r²SCAN gives the (01$\bar{1}$2) surface plane of LiWO$_3$ (space group R3c) (remark: on the O side of (01−12), nearest to W) a r²SCAN co-adsorption energy of adjacent NH$_3$ fragments of -2.04 eV.

r²SCAN predicts that the (103) surface plane of Hf$_2$ZrC$_3$ (space group Immm) (remark: on (103), N next to Hf, H to C) has a r²SCAN co-adsorption energy of adjacent NH$_3$ fragments of -0.51 eV.

r²SCAN gives the (102) surface of LaCuGeO (space group P4/nmm) (remark: on (102), nearest to La and O) a r²SCAN co-adsorption energy of adjacent NH$_3$ fragments of -0.22 eV.

r²SCAN predicts that the (111) surface plane of CaB$_6$ (space group Pm$\bar{3}$m) (remark: on (111), N next to B and Ca, H to B) has a r²SCAN co-adsorption energy of adjacent NH$_3$ fragments of -1.43 eV.

r²SCAN predicts that the (110) surface plane of Sm$_3$Ni$_3$Sb$_4$ (space group I$\bar{4}$3d) (remark: on (110), nearest to Ni and Sm) has a r²SCAN co-adsorption energy of adjacent NH$_3$ fragments of -0.82 eV.

r²SCAN gives the (121) surface of Sr6PbGeO2 (space group Cmcm) (remark: on (121), N next to Sr, H to O) a r²SCAN co-adsorption energy of adjacent NH$_3$ fragments of -0.84 eV.

r²SCAN predicts that the (130) surface plane of UCr$_4$C$_4$ (space group I4/m) (remark: on (130), N next to U, H to C) has a r²SCAN co-adsorption energy of adjacent NH$_3$ fragments of -0.95 eV.

r²SCAN gives the (10$\bar{1}$0) surface plane of Y$_4$GaTe$_3$ (space group P6$_3$/mmc) (remark: on (10−10), next to Ga and Y) a r²SCAN co-adsorption energy of adjacent NH$_3$ fragments of -1.56 eV.